Computed values

* a-Al₂O₃ with a surface OH coverage of 7.2 per nm², bis(ethylcyclopentadienyl)ruthenium adsorbed on a full inhibitor layer of acetic acid (bound by AcOH + OH* → C2H3O2* + H2O; 5.4 per nm²), less one molecule per cell,, slab cell with a surface area of 1.11 nm²: transition-state theory on ωB97M-V//r²SCAN+rVV10 (remark: not checked against measurements; one patch of a glass that a learned potential made; the reference layer relaxed to a lower form; the slab has a lower form; with estimated vibrations) activation energy of non-dissociative desorption at 250 °C (Arrhenius) 0.86 eV, log10[k_des,mol (s⁻¹)] at 150 °C 8.0, log10[k_des,mol (s⁻¹)] at 250 °C 9.9, log10[k_des,mol (s⁻¹)] at 350 °C 11.3
* amorphous HfO2 with 6.7 OH per nm², BCl3 adsorbed, 1.19 nm² cell: transition-state theory on r²SCAN+rVV10 (remark: not checked against measurements; includes a surface proton's move; one patch of a glass that a learned potential made) activation energy of non-dissociative desorption at 250 °C (Arrhenius) 2.16 eV, log10 of the desorption prefactor of the molecularly adsorbed species in s⁻¹ at 250 °C 17.3, log10[k_des,mol (s⁻¹)] at 150 °C -8.5, log10[k_des,mol (s⁻¹)] at 250 °C -3.5, log10[k_des,mol (s⁻¹)] at 350 °C -0.2, log10[k_des,mol (s⁻¹)] at 450 °C 2.2
* amorphous SiO2 with 4.1 OH per nm², tris(cyclopentadienyl)lanthanum adsorbed, 1.45 nm² cell: transition-state theory on ωB97M-V//r²SCAN+rVV10 (remark: not checked against measurements; one patch of a glass that a learned potential made; the slab has a lower form) activation energy of non-dissociative desorption at 250 °C (Arrhenius) 1.47 eV, log10[k_des,mol (s⁻¹)] at 150 °C 0.4, log10[k_des,mol (s⁻¹)] at 250 °C 3.8, log10[k_des,mol (s⁻¹)] at 350 °C 6.0, log10[k_des,mol (s⁻¹)] at 450 °C 7.6
* bare Mo(110), Mo(C6H6)2 adsorbed on a full inhibitor layer of acetic acid (bound by AcOH → C2H3O* + O* + ½ H2; 3.9 per nm²), less one molecule per cell,, 1.54 nm² cell: transition-state theory on rev-vdW-DF2//r²SCAN+rVV10 (remark: not checked against measurements; a structure isn't fully relaxed; with estimated vibrations) activation energy of non-dissociative desorption at 250 °C (Arrhenius) 0.88 eV, log10[k_des,mol (s⁻¹)] at 150 °C 5.9, log10[k_des,mol (s⁻¹)] at 250 °C 8.0, log10[k_des,mol (s⁻¹)] at 350 °C 9.3
* clean (0001) surface of ruthenium, trichloro(cyclopentadienyl)hafnium adsorbed on a full inhibitor layer of aniline (bound by aniline → C6H6N* + ½ H2; 1.9 per nm²), less one molecule per cell,, slab cell with a surface area of 1.57 nm²: transition-state theory on optB88-vdW//r²SCAN+rVV10 (remark: not checked against measurements; with estimated vibrations) activation energy of non-dissociative desorption at 250 °C (Arrhenius) 2.13 eV, log10[k_des,mol (s⁻¹)] at 150 °C -6.3, log10[k_des,mol (s⁻¹)] at 250 °C -1.4, log10[k_des,mol (s⁻¹)] at 350 °C 1.9
* clean (110) surface of tungsten, trichloro(cyclopentadienyl)hafnium adsorbed on a full inhibitor layer of butanethiol (bound by BuSH → C4H9* + S* + ½ H2; 2.7 per nm²), slab cell with a surface area of 1.48 nm²: transition-state theory on rev-vdW-DF2//r²SCAN+rVV10 (remark: not checked against measurements; with estimated vibrations) activation energy of non-dissociative desorption at 250 °C (Arrhenius) 0.56 eV, log10[k_des,mol (s⁻¹)] at 150 °C 11.0, log10[k_des,mol (s⁻¹)] at 250 °C 12.3
* amorphous WO₃ with 4.1 × 10¹⁴ OH/cm² (model of W native oxide), MoO2Cl2 adsorbed on a full inhibitor layer of butanethiol (bound by BuSH + OH* → C4H9S* + H2O; 4.1 per nm²), less one molecule per cell,, slab cell with a surface area of 1.46 nm²: transition-state theory on optB88-vdW//r²SCAN+rVV10 (remark: not checked against measurements; one patch of a glass that a learned potential made; with estimated vibrations) activation energy of non-dissociative desorption at 400 °C (Arrhenius) 0.96 eV, log10[k_des,mol (s⁻¹)] at 250 °C 8.7, log10[k_des,mol (s⁻¹)] at 400 °C 10.8, log10[k_des,mol (s⁻¹)] at 550 °C 12.1
* amorphous Si₃N₄ with 4.3 NH₂ and 4.3 NH per 100 Å² of surface, bis(cyclopentadienyl)dimethylhafnium adsorbed on a full inhibitor layer of acetylacetone (enol) (bound by Hacac + NH2* → C5H7O2* + NH3; 3.4 per nm²), less one molecule per cell,, slab cell with a surface area of 1.16 nm²: transition-state theory on optB88-vdW//r²SCAN+rVV10 (remark: not checked against measurements; one patch of a glass that a learned potential made; the slab has a lower form; with estimated vibrations) activation energy of non-dissociative desorption at 250 °C (Arrhenius) 0.92 eV, log10[k_des,mol (s⁻¹)] at 150 °C 6.8, log10[k_des,mol (s⁻¹)] at 250 °C 8.9, log10[k_des,mol (s⁻¹)] at 350 °C 10.4
* pristine (100) surface of TiN, diethylzinc adsorbed, slab cell with a surface area of 1.16 nm²: transition-state theory on rev-vdW-DF2//r²SCAN+rVV10 (remark: not checked against measurements) activation energy of non-dissociative desorption at 250 °C (Arrhenius) 0.83 eV, log10[k_des,mol (s⁻¹)] at 150 °C 7.4, log10[k_des,mol (s⁻¹)] at 250 °C 9.3, log10[k_des,mol (s⁻¹)] at 350 °C 10.6, log10[k_des,mol (s⁻¹)] at 450 °C 11.5
* clean (0001) surface of cobalt, tetrakis(dimethylamido)hafnium adsorbed on a full inhibitor layer of (dimethylamino)trimethylsilane (bound by SiMe3(NMe2) → SiC5H14N* + ½ H2; 2.0 per nm²), less one molecule per cell,, slab cell with a surface area of 1.47 nm²: transition-state theory on r²SCAN+rVV10 (remark: not checked against measurements; with estimated vibrations) activation energy of non-dissociative desorption at 250 °C (Arrhenius) 1.04 eV, log10 of the desorption prefactor of the molecularly adsorbed species in s⁻¹ at 250 °C 19.1, log10[k_des,mol (s⁻¹)] at 150 °C 6.7, log10[k_des,mol (s⁻¹)] at 250 °C 9.1, log10[k_des,mol (s⁻¹)] at 350 °C 10.6
* clean p(2×2)-reconstructed Si(100) surface with asymmetric dimers, GeH4 adsorbed, slab cell with a surface area of 1.18 nm²: transition-state theory on r²SCAN+rVV10 activation energy of non-dissociative desorption at 250 °C (Arrhenius) 0.39 eV, log10 of the desorption prefactor of the molecularly adsorbed species in s⁻¹ at 250 °C 14.8, log10[k_des,mol (s⁻¹)] at 150 °C 10.1, log10[k_des,mol (s⁻¹)] at 250 °C 11.0, log10[k_des,mol (s⁻¹)] at 350 °C 11.6, log10[k_des,mol (s⁻¹)] at 450 °C 12.0
* amorphous Si2N2O with 1.7 NH2, 3.4 OH and 3.4 NH per nm², SnCl4 adsorbed, 1.18 nm² cell: transition-state theory on ωB97M-V//r²SCAN+rVV10 (remark: not checked against measurements; one patch of a glass that a learned potential made; the slab has a lower form) activation energy of non-dissociative desorption at 250 °C (Arrhenius) 1.19 eV, log10[k_des,mol (s⁻¹)] at 150 °C 4.2, log10[k_des,mol (s⁻¹)] at 250 °C 6.9, log10[k_des,mol (s⁻¹)] at 350 °C 8.8, log10[k_des,mol (s⁻¹)] at 450 °C 10.1
* clean (111) surface of copper, H2O adsorbed on a full inhibitor layer of ethanethiol (bound by EtSH → C2H5S* + ½ H2; 6.1 per nm²), slab cell with a surface area of 1.48 nm²: transition-state theory on optB88-vdW//r²SCAN+rVV10 (remark: r2SCAN+rVV10 missed its lab check on layers' densities and losses) activation energy of non-dissociative desorption at 250 °C (Arrhenius) 0.03 eV, log10[k_des,mol (s⁻¹)] at 150 °C 12.8, log10[k_des,mol (s⁻¹)] at 250 °C 12.9, log10[k_des,mol (s⁻¹)] at 350 °C 12.9, log10[k_des,mol (s⁻¹)] at 450 °C 12.9
* wurtzite CoO(0001) with 5.7 bridging OH per nm² (a model of cobalt's native oxide), (dimethylamino)trimethylsilane adsorbed, 1.40 nm² cell: transition-state theory on optB88-vdW//r²SCAN+rVV10 (remark: not checked against measurements; this method nearly closes the oxide's gap) activation energy of non-dissociative desorption at 250 °C (Arrhenius) 0.78 eV, log10[k_des,mol (s⁻¹)] at 150 °C 8.3, log10[k_des,mol (s⁻¹)] at 250 °C 10.1, log10[k_des,mol (s⁻¹)] at 350 °C 11.3, log10[k_des,mol (s⁻¹)] at 450 °C 12.1